Computed values

crystal  space group  case  functional  remark  result
Cu  Fm-3m  B-S pair (interstitial B and S on Cu's site), 108-site supercell  r²SCAN  -  B-S distance (in the most stable configuration found) 1.83 Å
interstitial Cs atom in amorphous hydrogenated silicon nitride, a-SiN:H, containing 20 at.% H  -  q = +1, mean over supercells  r2SCAN+rVV10 on r2SCAN geometries  not checked against measurements; the glass is a bond-switching model; the guest binds to a flaw of the glass in some cells  barrier to migrate 10 Å from its lowest site 5.09 eV
bare (110) face of molybdenum  -  reaction MoCl5 → MoCl4* + Cl* at a full inhibitor layer of ethanol (bound by EtOH → C2H5O* + ½ H2; 5.9 per nm²), 1.54 nm² surface unit cell, gas-phase pressure of 10 Pa  transition-state theory on optB88-vdW//r2SCAN+rVV10  not checked against measurements; an upper limit; its electronic state is in doubt; other bonds change too; the adsorbed precursor is ionized, so this holds only at about one per cell; the inhibitors move aside, over an unknown barrier; with estimated vibrations  log10 of the net rate per site in s⁻¹, ignoring competing reactions (250 °C) 4.1; log10 of the net rate per site in s⁻¹, ignoring competing reactions (400 °C) 4.1; log10 of the net rate per site in s⁻¹, ignoring competing reactions (550 °C) 4.0
indium zinc oxide (amorphous, 1 In per 3 Zn)  -  Zn atom (neighbours O at 1.91, 1.94 and 1.96 Å; nearest metal Zn at 2.97 Å; 2.37 Å from the defect) at an O vacancy (charge +1; the missing O was bonded to 4 Zn; nearest metals Zn at 1.9 Å, Zn at 2.1 Å, Zn at 2.3 Å, Zn at 2.4 Å and Zn at 3.4 Å)  HSE06 on r2SCAN geometries  a learned potential made the glass; the structure isn't a minimum in HSE06; it may ionize in a larger cell; this form is never the stable one in HSE06  net s spin on the atom (in its PAW sphere) 0.006 electrons; net p spin on the atom (in its PAW sphere) 0.007 electrons; net d spin on the atom (in its PAW sphere) 0.006 electrons
hydroxylated wurtzite ZnO(0001), with 5.6 bridging OH per nm²  -  C atom (in C2H6GaO; bonded to 2 H, C and Ga) of the adsorbed product of the step O-GaEt2* + H2O → O-GaEt(OH)* + C2H6 (earlier: GaEt3 binds at O-H and loses Et as C2H6), coverage 0.92 per nm²  PBEsol ΔSCF on r2SCAN+rVV10 geometries  not checked against measurements; the slab has an unscreened polarization field; the product may have lower forms  core-level C 1s binding-energy shift (relative to C bonded to 2 H, C and Ga in gaseous GaEt3) -1.92 eV
antipolar orthorhombic (Pbca) ZrO2 with Sc on 6.25% of the cation sites and compensating vacancies on 1.56% of the O sites  -  clamped to the polar phase's (001) plane at -1% biaxial strain, in its own lowest orientation, one quasi-random Zr30Sc2O63 cell  LDA  not checked against measurements  energy relative to the polar Pca21 film -13.6 meV per formula unit
Ir(111), with a quarter layer of O in fcc hollows (2×2)  -  O atom (bonded to 3 Ir of the surface) of reacted O3 (split into O2 (on Ir) and O (on Ir)), coverage 0.98 per nm²  RPBE ΔSCF on r2SCAN+rVV10 geometries  other products may be lower  core-level O 1s binding energy (from the Fermi level, calibrated to one measured line) 530.23 eV
surface reaction SiHN(C(CH₃)(NCH₃))(CH₃)(ads) → SiN(C(CH₃)(NCH₃))(CH₃)(ads) + H(ads) on Co(0001)  -  -  optB88-vdW//rev-vdW-DF2  the same calculation in rev-vdW-DF2 missed its lab check  activation barrier from the adsorbed reactant 0.45 eV
gas-phase dissociation GeH3Me⁺ (in loosely held pieces) → GeH3 + CH3⁺  -  -  ωB97M-V//ωB97X-D3(BJ)  not checked against measurements  dissociation energy at 0 K 3.42 eV
AlBr₂ + F⁺ + 2e⁻ channel in the electron ionization of gas-phase AlFBr₂  -  -  B2GP-PLYP-D3(BJ)//ωB97X-D3(BJ)  not checked against measurements  thermochemical threshold energy at 0 K 23.84 eV
(100) HfF₄  -  reaction Hf* + 4 F* + 3 HCl(g) → Hf vacancy + HfFCl3(g) + 3 HF(g) at a top Hf atom (originally bonded to 6 F), cell area 1.52 nm²  r2SCAN+rVV10  this method missed its lab check on which materials etch  overall reaction energy per atom removed 4.21 eV
a-InGaZnO (In:Ga:Zn = 5:1:3)  -  Zn atom (bonded to 4 O; 2.91 Å from the defect) at an O vacancy holding one H (charge +1; as H on metal; the missing O was bonded to 3 In and 1 Zn; nearest metals Zn at 1.6 Å, In at 2.1 Å, In at 2.6 Å, Zn at 3.0 Å and In at 3.0 Å)  r²SCAN  not checked against measurements; a learned potential made the glass; without the cell's charged background, about 0.2 eV higher per unit of positive charge; with the core hole its sign may differ  initial-state Zn 1s binding-energy shift (relative to its element's mean in the defect-free film) -0.04 eV; initial-state Zn 1s binding-energy shift (relative to the same atom without the defect) 0.13 eV
pristine TiN(100)  -  reaction OctPO3H2 → C8H18O3P* + H* (by O-H scission, with the H going to the surface's N; OctPO3H2 = octylphosphonic acid), supercell area of 1.78 nm²  r2SCAN+rVV10  -  length of the new H-N bond in the product 1.02 Å
NEt3 adsorbed on amorphous SiO2 with 4.1 OH per nm²  -  coverage 0.69 per nm², intact  rev-vdW-DF2//r2SCAN+rVV10  the same calculation in r2SCAN+rVV10 missed its lab check; one small patch, and a learned potential made the glass; the surface is metastable, as it has a lower form; at best metastable, as a reacted form is lower in r2SCAN+rVV10  adsorption energy (negative if bound) -0.97 eV
otherwise H-covered Si(001)-2×1  -  reaction PH2C(CH3)3(g) → PHC(CH3)3* + H* (dissociative adsorption) at neighbouring atoms of two dimers in one row (bare Si and bare Si), 2.36 nm² cell  HSE06-D3(BJ)//r2SCAN+rVV10  not checked against measurements  adsorption energy before reaction (negative if bound) -1.76 eV; reaction energy (from the separated reactants to the product) -2.84 eV
amorphous Al2O3 with 7.2 F per nm²  -  N atom (bonded to 2 H and C, and to Al of the surface) of intact adsorbed aniline, coverage 0.90 per nm²  PBEsol ΔSCF on r2SCAN+rVV10 geometries  its lab check passed, but had no case like this; one small patch, and a learned potential made the glass; the surface is metastable, as it has a lower form; a bond of the surface opens  core-level N 1s binding energy (from the vacuum level of the adsorbate-free surface, calibrated to one measured line) 407.21 eV
reaction Cu(dmap)2* → Cu(CH3N(CH3)CH2C(CH3)O)(dmap)* + H* on Al-terminated θ-CuAl2(001) precovered with 1.6 dmap per nm²  -  1.83 nm² cell, dmap: 1-dimethylamino-2-propoxide  harmonic transition-state theory on optB88-vdW//rev-vdW-DF2  the same calculation in rev-vdW-DF2 missed its lab check on clean surfaces' barriers; the layer rearranges into a higher form than its reference, and a lower one may exist; may be too fast, as any rise to the separated fragments isn't counted  log10 of the forward rate constant in s⁻¹ (200 °C) 1.5; log10 of the forward rate constant in s⁻¹ (300 °C) 3.6; log10 of the forward rate constant in s⁻¹ (400 °C) 5.1; log10 of the reaction probability per collision from the gas (300 °C, if the layer doesn't block it) 0.0
gaseous InH(OH)  -  name: hydrido(hydroxo)indium  binary-encounter-Bethe (BEB) theory on Hartree-Fock orbitals with an ωB97M-V threshold  not checked against measurements  electron-impact ionization rate coefficient (Maxwellian electrons, kT = 2 eV) 3.2e-16 m³/s; electron-impact ionization rate coefficient (Maxwellian electrons, kT = 3 eV) 1.9e-15 m³/s; electron-impact ionization rate coefficient (Maxwellian electrons, kT = 5 eV) 1e-14 m³/s; electron-impact ionization rate coefficient (Maxwellian electrons, kT = 10 eV) 4.6e-14 m³/s
gaseous [W(NMe2)5]2  -  -  ωB97M-V//PBE0-D3(BJ)  spin-contaminated; a ground state's spin is unsure  energy of the triplet relative to the singlet 0.0 kJ/mol
β-Ga₂O₃  C2/m  substitutional Se on the O site (SeO), charge 0, on the O site with 3 Ga at 1.84 to 1.94 Å, atom: O with 4 Ga at 1.89 to 2.11 Å, 2.9 Å from the defect  PBEsol ΔSCF on r2SCAN geometries  such values missed their lab check  core-level O 1s binding-energy shift (relative to the same site in the perfect crystal) -0.27 eV; core-level O 1s binding-energy shift (relative to the mean over O's sites in the perfect crystal) -0.16 eV
a-InGaZnO (In:Ga:Zn = 1:1:2)  -  O atom (bonded to 1 In and 3 Zn at 1.84 to 2.21 Å), pristine, quenched model 1  r2SCAN with semicore states  such values missed their lab check; a learned potential made the glass  quadrupole coupling C_Q of ¹⁷O 2.63 MHz
dissociative electron ionisation of an isolated MgBr molecule (products: Mg, Br⁺, 2 e⁻)  -  -  PBE0-D3(BJ)//ωB97X-D3(BJ)  not checked against measurements  thermochemical threshold energy at 0 K 14.48 eV
cassiterite (SnO₂)  -  defect pair of an O vacancy and substitutional F on the O site (VO–FO), charge +1, atom: O with 3 Sn at 2.04 to 2.09 Å, 2.8 Å from the defect  r2SCAN ΔSCF  such values missed their lab check  core-level O 1s binding-energy shift (relative to the perfect crystal) 0.44 eV; initial-state part of the O 1s shift (relative to the perfect crystal) 0.62 eV; final-state (screening) part of the O 1s shift (relative to the perfect crystal) -0.18 eV
B- and P-doped silica glass with B:P:Si = 3:2:14 (simulated as Si₂₈B₆P₄O₇₅)  -  reaction P-O + HF → P-F + H-O of one molecule with one P-O bond, single representative site, bond length 1.56 Å, bond angle 134° at the leaving O, nearest neighbors 4 O for the attacked P and 1 P and 1 Si for the leaving O  r2SCAN+rVV10  this method missed its lab check on reaction energies; the glass is a bond-switching model  free energy of reaction (each gas at 1 bar, 25 °C) 0.87 eV; free energy of reaction (each gas at 1 bar, 400 °C) 1.45 eV; free energy of reaction (each gas at 1 bar, 900 °C) 2.20 eV